Within RPBE//rev-vdW-DF2, the reaction Ru(dmbd)(CO)3* → Ru(CO)3* + dmbd* on Al/Ru-terminated RuAl(110) (dmbd: 2,3-dimethylbutadiene) (remark: only an estimate, as no saddle converged) is found to have a barrier height from the adsorbed reactant to the transition state of 1.17 eV and a transition-state level on the energy profile, with the gas-phase reactant as zero of 0.76 eV.

Within r²SCAN+rVV10, the reaction Si-O + CH3OH → Si-OCH3 + H-O of one molecule with one Si-O bond in borophosphosilicate glass with three B and two P to 14 Si (modelled as Si28B6P4O75) (at one 1.6 Å bond picked as typical, with the attacked Si bonded to 4 O, and the leaving O to 2 Si at an angle of 138° to the bond, in the product) (remark: the glass is a bond-switching model) is found to have a Si–O distance for the scissile bond (attacked to departing atom) of 3.41 angstrom, a distance between the attacked Si and the O of the molecule of 1.62 angstrom, a distance of the transferred hydrogen atom from the molecule's oxygen atom of 2.94 angstrom and an O···H distance (leaving atom to transferred atom) of 0.98 angstrom.

Within r²SCAN with half a core hole, a hydroxyl's O at interstitial H (charge +1) in amorphous In-Ga-Zn oxide (In:Ga:Zn = 2:3:1) (remark: such values missed their lab check; a learned potential made the glass; some sites aren't minima in HSE06; some sites include a lasting rearrangement of the glass) is found to have a ⟨E_onset⟩ of the O K edge (mean of 6 sites coordinated to 3 In, σ_abs = 0.25 Mb, broadening 1 eV, aligned to exp. ZnO peak) of 533.29 eV, an O K-edge XANES onset at 0.25 Mb (mean of the 9 sites with 1 In and 1 Ga nearest neighbours, broadened by 1 eV, energy scale aligned to the measured ZnO peak) of 533.78 eV, an O K-edge XANES onset at 0.25 Mb (mean of the 3 sites with 1 In and 2 Ga nearest neighbours, broadened by 1 eV, energy scale aligned to the measured ZnO peak) of 534.20 eV, an O K-edge onset for O bonded to 1 In + 1 Ga + 1 Zn (σ = 0.25 Mb, 1 eV broadening, calibrated to expt. ZnO peak, avg. of 4 sites) of 533.62 eV, an O K-edge NEXAFS centroid position (528 to 548 eV, broadened by 1 eV, energy axis calibrated on the experimental ZnO peak, mean of 34 absorbing sites) of 540.17 eV and a lowest O K-edge XAS centroid among 34 sites (528–548 eV window, 1 eV broadening, aligned to the experimental peak of ZnO) of 539.50 eV.

Within PBEsol ΔSCF on r²SCAN+rVV10 geometries, an F atom (bonded to C; F-C 1.37 Å; one of 4 alike) of intact adsorbed hexafluorobutadiene on clean GaAs(110) (areal coverage of 0.74 per square nanometer) (remark: its lab check passed, but had no case like this) is found to have a F 1s BE (vs. E_vac of the adsorbate-free surface, one-point calibration to experiment) of 691.59 eV.

gaseous AuMe2 (name: dimethylgold) was studied in binary-encounter-Bethe (BEB) theory on G0W0 levels//ωB97X-D3(BJ) (remark: not checked against measurements), where its maximum of the total ionization cross section σ_ion(E) for electron collisions equals 13.8 Å² and its electron ionization (EI) cross-section peak energy equals 73 eV.

Within rev-vdW-DF2//r²SCAN+rVV10, the reaction Y(SCH3)2* + CH3SH(g) → Y(SCH3)3* + H* (on O) at a top Y atom (originally bonded to 5 O) on bare bixbyite Y2O3(111) (1.94 nm² cell) (remark: not checked against measurements; a state may be metastable) is found to have a reaction energy of ligand uptake of -1.32 eV.

An O atom (bonded to 1 In, 1 Ga and 1 Zn; 3.71 Å from the defect) at interstitial H (charge -1; as a hydroxyl; nearest metals Ga at 2.3 Å, Zn at 2.5 Å, Ga at 2.5 Å, Ga at 2.8 Å and Zn at 3.0 Å) in amorphous In-Ga-Zn-O (In:Ga:Zn = 1:1:2) was studied in DFT-r2SCAN (remark: not checked against measurements; a learned potential made the glass; metals trap two of the electrons, and in HSE06 such forms are almost never as stable as charge +1; includes a lasting rearrangement of the glass; without the cell's charged background, about 0.2 eV higher per unit of positive charge; with the core hole its sign may differ), where its O 1s binding energy shift in the initial-state approximation, relative to the O mean in the pristine film equals 0.15 eV and its initial-state chemical shift of the O 1s XPS binding energy from the same atom's defect-free value equals -0.10 eV.

Co on Zr's site in ZrC in Fm-3m was studied in DFT-r2SCAN (remark: not checked against measurements), where its defect formation energy of dissolved Co, chemical potentials fixed by bulk Co and bulk Zr equals 6.01 eV.

Within DFT (LDA), polar orthorhombic (Pca21) HfO2 with Sr on 3.12% of the cation sites and Nb on 6.25% of the cation sites (unstressed, one Hf29Nb2SrO64 SQS, uniform polarization inversion, polar → tetragonal → reversed polar) (remark: not checked against measurements) is found to have a polarisation switching barrier of 63.2 meV per formula unit, an energy of the switched state relative to the initial state, with the dopant sites unchanged of -5.6 meV per formula unit and a P_s along c (ΔP/2) of 56.9 μC/cm2.

A substitutional Ge impurity adjacent to a substitutional O impurity in cubic C (carbon) in Fd-3m (charge -1, spin 1/2, about C1 symmetry, nucleus: Ge with 1 O at 1.71 Å and 4 C at 1.81 to 2.24 Å, part of the defect, 2.57 Å from the atom with the most spin) was studied in r²SCAN on HSE06 geometries, where its ⁷³Ge NQCC (eQV_zz/h) equals -38.6 MHz and its Voronoi spin population of the atom equals 0.002 electrons.

Within LAK on r²SCAN geometries, a Ga atom (bonded to 4 O and 1 H; to 5 O without the defect; 1.74 Å from the defect) at an O vacancy holding one H (charge +1; as H on metal; the missing O was bonded to 3 Ga; nearest metals Ga at 1.7 Å, Ga at 1.9 Å, Ga at 2.2 Å, In at 3.2 Å and Ga at 3.7 Å) in amorphous In-Ga oxide (In:Ga = 1:2) (remark: such values missed their lab check; a learned potential made the glass; includes a lasting rearrangement of the glass; the sign means little, as η is near 1) is found to have a nuclear quadrupole coupling constant C_Q of ⁷¹Ga of 14.9 MHz.

Within r²SCAN on r²SCAN+rVV10 geometries, the reaction Al-O + H2 → Al-H + H-O of one molecule with one Al-O bond in amorphous Zr2Al2O7 network (single representative site, bond length 2.08 Å, nearest neighbors 5 O for the attacked Al and 2 Al and 2 Zr for the leaving O, whose other bonds lie at 91°, 94° and 109° to the breaking bond) (remark: the same calculation in r2SCAN+rVV10 missed its lab check on reaction energies; a learned potential made the glass; other bonds change too; the search is unsure in glasses with a metal) is found to have an energy of reaction from the separated gas molecule and glass, negative when energetically favored of 1.39 eV.

Within ωB97M-V/SMD//B3LYP-D4, the second transition state in the aqueous cleavage of the Si-O bond of Si(CH3)2-O in the ring Si(CH3)2O(SiH2O) (a cluster model of a low-k organosilicate) by water (helped by H3PO4) (3 further explicit waters, etchant at 1 mol/L, associative path; at this point: Si-O breaks and 2 H transfers) is found to have a Wiberg bond order between the central Si and the leaving O of 0.29, an IAO-derived charge of the silicon center of 1.64 e and an IAO atomic charge on the departing O atom of -0.99 e.

Within DD-PBE0 on HSE06 geometries, a F-on-O substitution adjacent to a N-on-O substitution in theta-alumina (charge -1, spin 1/2, on the O site with 3 Al at a mean 1.83 Å and the O site with 4 Al at a mean 1.93 Å, about C1 symmetry, nucleus: Al with 6 O at 1.78 to 2.04 Å, 3.23 Å from the atom with the most spin) (remark: this charge is never the stable one) is found to have an aluminum-27 nuclear quadrupole coupling eQV_zz/h of -8.89 MHz and a Voronoi spin population of the atom of 0.014 electrons.

bare Ta(110) following chlorine adsorption, 4.3 × 10¹⁴ cm⁻² Cl added (A = 0.92 nm² per surface cell) was studied in rev-vdW-DF2//r²SCAN+rVV10 (remark: r2SCAN+rVV10 missed its lab check on level shifts), where its E_vac − E_F equals 4.42 eV and its work function shift with respect to the unmodified surface equals -0.52 eV.

Within DFT-HSE06, interstitial H near Si3N4-covered polar faces of Al0.25Ga0.75N (Si3N4/Al0.25Ga0.75N(000-1) (N face) interface 2, 2.0 Å into the Al0.25Ga0.75N, 1 N bonded at q = +1, 3 Al bonded at q = -1) (remark: one site in one model; this method missed its lab check) is found to have a +1/-1 CTL relative to the Al0.25Ga0.75N VBM of 3.17 eV, an E_C − E_t (+1/-1, Al0.25Ga0.75N) of 0.55 eV, a thermodynamic charge-state transition energy (+1/-1) measured from the valence band top of amorphous Si3N4 of 2.71 eV and a trap depth below the conduction band of amorphous Si3N4, +1/-1 transition of 1.74 eV.

Within r²SCAN+rVV10, a shorted capacitor of wurtzite Zn0.67Mg0.33O (0001) between Rh(111) electrodes (8 cation planes thick, ordered alloy with zigzag chains of the rarer cation, fcc Rh strained to fit the film, abrupt single-domain model, planes counted from the interface that the polarization points away from) (remark: not checked against measurements) is found to have a mean Bader charge per cation in cation plane 7 of 1.40 e and a mean Bader charge per cation in cation plane 8 of 1.27 e.

Within RPBE on r²SCAN+rVV10 geometries, (001)-oriented polar orthorhombic ZrO2 (space group Pca2_1) between short-circuited oxygen-terminated RuO2(100) electrodes (8 cation planes thick, rutile RuO2 strained to fit the film, abrupt single-domain model, polarization counted from cubic fluorite, polarized from bottom to top, with one O moved from the film's outermost layer into the electrode at the bottom interface, one per 80 Å², neutral cell) (remark: the same calculation in r2SCAN+rVV10 missed its lab check; an electrode reconstructed; an energy is sensitive to spin; includes a change in the film far from the defect; the film's middle turned into the tetragonal phase) is found to have a reaction energy for oxygen transfer from the film into the electrode of 4.20 eV.

interstitial O in amorphous InGaZnO4 (at a site where it rests at charge 0 as a peroxide ion, with O bonded to Ga at 2.05 Å, and O bonded to In at 2.15 Å, In at 2.21 Å, In at 2.65 Å, Fermi level at the conduction band minimum, against ½O2) was studied in HISS (remark: a learned potential made the glass; not checked against measurements, and a related check on crystals missed; one site in one model; includes a lasting rearrangement of the glass), where its E_f (q = -2) equals -1.59 eV.

Within rev-vdW-DF2, the band of the antisymmetric N-C stretch of CH bonded to two C and N (mixed with the rock of CH3 bonded to C; C-C stretch of CH3 bonded to C; one mode per cell) at the reacting site after the step SiH3(NiPr2) → SiH3* + NiPr2* on Mo(110) (clean) (A_cell = 1.1 nm²) (remark: not checked against measurements; the product may have lower forms) is found to have an IR band intensity per simulation cell (electric field along the surface normal) of 0.0 km/mol.

An O atom (bonded to 2 In and 1 Ga; 3.83 Å from the defect) at an O vacancy (charge +2; the missing O was bonded to 1 In and 2 Ga; nearest metals In at 2.2 Å, Ga at 2.4 Å, Ga at 2.8 Å, In at 2.9 Å and In at 3.4 Å) in amorphous indium-gallium oxide (1:1 In:Ga) was studied in LAK on r²SCAN geometries (remark: such values missed their lab check; a learned potential made the glass; includes a lasting rearrangement of the glass), where its ¹⁷O QCC (C_Q) equals 4.49 MHz.

Within DFT-r2SCAN, vacancy-mediated migration of Nb in tetragonal WSi2 (tungsten disilicide) in I4/mmm (substitutional on the W site, paired with V_W) (remark: a structure wasn't relaxed in its final electronic state) is found to have a q_Bader(Nb) at the transition state of 0.77 e, a Nb magnetic moment at the saddle point of 0 μB, a saddle-point relaxation volume of 11.3 Å3, a minimum Nb-Si distance at the transition state of 2.50 angstrom and a minimum Nb-W distance at the transition state of 3.20 angstrom.

Within non-spin-polarized r²SCAN+rVV10//rev-vdW-DF2 in VASP, the surface reaction SiHSi_ads → SiH_ads + Si_ads on single-crystal Rh(100) (remark: the same calculation in rev-vdW-DF2 missed its lab check; these minima needn't be the lowest) is found to have a ΔE‡_fwd relative to the local minimum adjoining the TS on the reactant side of 1.149 eV and a reverse activation energy relative to the adjacent product-side local minimum of 1.284 eV.

Vacancy-mediated migration of Ge in trigonal Ta2C (tantalum hemicarbide) in P-3m1 (Ta-site species + V_Ta pair, chemical-potential range cut off by elemental precipitation or spontaneous vacancies, stability against other compounds not imposed) was studied in PBEsol on r²SCAN geometries (remark: the same calculation in r2SCAN missed its lab check; diffusion in real samples may be far faster), where its diffusion activation energy at the equilibrium vacancy concentration under Ta-rich conditions equals 8.57 eV and its diffusion activation energy at the equilibrium vacancy concentration under C-rich conditions equals 7.57 eV.